DFT results

formula	space group	system	method	remark	result
one Ti adatom on strained Al(111) (ε<sub>xx</sub> = ε<sub>yy</sub> = +1.5%)	-	-	transition-state theory on r²SCAN+rVV10	not checked against measurements; the prefactor is assumed, and may be tenfold off	atomic exchange rate per path, adatom with surface atom, at 25 °C 1.5 s⁻¹; atomic exchange rate per path, adatom with surface atom, at 100 °C 440 s⁻¹; atomic exchange rate per path, adatom with surface atom, at 250 °C 300000 s⁻¹; atomic exchange rate per path, adatom with surface atom, at 400 °C 1.1e+07 s⁻¹
HfCp(NMe2)3 adsorbed on fluorinated rutile SnO2(110), with 4.7 terminal F and 4.7 bridging F per nm²	-	coverage 0.78 per nm², intact	RPBE-D3//r²SCAN+rVV10	not checked against measurements; the gap nearly closes, so it's sensitive to the cell and method; depends on the slab's thickness; at best metastable, as a reacted form is lower in r2SCAN+rVV10	adsorption energy, defined as E(adsorbate/surface) − E(surface) − E(free adsorbate) -2.02 eV
tetragonal P42/nmc Hf<sub>0.5</sub>Zr<sub>0.5</sub>O<sub>2</sub> with Ba substituting 6.25% of the cation sites and charge-compensating vacancies on 3.12% of the O sites	-	clamped to the polar phase's (111) plane at 0% biaxial strain, in its own lowest orientation, one quasi-random Hf15Zr15Ba2O62 cell	r2SCAN	the same calculation in r2SCAN+rVV10 missed its lab check; the tetragonal cell is distorted, and is tetragonal only on average	energy relative to the polar orthorhombic Pca2_1 film 3.3 meV per formula unit
cubic tantalum (Ta)	Im-3m	randomly distributed Nb_Ta substitutional defects, 25.0 per 100 lattice sites	PBEsol	-	Fermi-level DOS per atom 1.3 states/(eV atom)
reaction Ni(dmap)2* → Ni(dmap)* + dmap* on Ni/Si-terminated NiSi(111) precovered with 13.0 Si per nm²	-	1.54 nm² cell, dmap: 1-dimethylamino-2-propoxide	RPBE//rev-vdW-DF2	this method puts whole depositions too far uphill; the surface itself rearranges; the search may have missed a lower arrangement of the layer	energy change of the surface reaction, each species adsorbed on its own -3.19 eV
ZB gallium arsenide	-	N<sub>As</sub>-H<sub>i</sub>, charge 0, C3v symmetry	RPBE at r²SCAN's lattice	-	length of the H–N bond at the defect center in a supercell of 64 lattice sites with single-k-point sampling 1.050 angstrom
Al(iPr-amd)I2 adsorbed on Al/Cu-terminated η2-CuAl(001) (axes b < c < a)	-	iPr-amd: N,N'-diisopropylacetamidinate	optB88-vdW//rev-vdW-DF2	the same calculation in rev-vdW-DF2 missed its lab check; some starts fell apart, so it may be short-lived	energy of adsorption (negative = exothermic) -2.16 eV; formation energy E<sub>f</sub> with respect to solid aluminum and gaseous CH<sub>4</sub>, NH<sub>3</sub>, HI and H<sub>2</sub> 0.74 eV
4H-silicon carbide	-	Mg<sub>Si</sub>-F<sub>i</sub>, on the hexagonal site of Si, net spin 0 μB at charge -1 and 1 μB at charge -2, in a metastable form at charge -1	r2SCAN	a lower electronic state was found; one charge is never the lowest (negative U); one vibration describes it poorly; from an extrapolated curve; such values missed their lab check	Huang–Rhys factor S for relaxation in charge state -2 from the geometry of charge state -1 120